When SiO2 in Pna21 (under uniaxial strain of -0.75% in the [001] direction) is calculated with Tersoff (force field), the E_strained − E_unstrained is 0.250 meV atom⁻¹ and the uniaxial stress (+ tensile, − compressive) is -0.682 GPa.
When ordered TaW0.5Mo0.5Al6 in Pmmm (shear strain of +3% between the [001] and [010] directions) is calculated with EAM (force field), the tangential stress is 1.085 GPa.
When ZrPCl in P3m1 (+1.6% biaxial strain in (0001), no Poisson relaxation) is calculated with GW (G₀W₀@PBE), the calculated band-gap energy is 2.49 eV.
When In2GaTe2Se in Immm (under uniaxial strain of -1.5% in the [010] direction) is calculated with PET-MAD-S 1.6 (machine-learned potential), the E_strained − E_unstrained is 1.597 meV atom⁻¹ and the uniaxial stress (+ tensile, − compressive) is -1.259 GPa.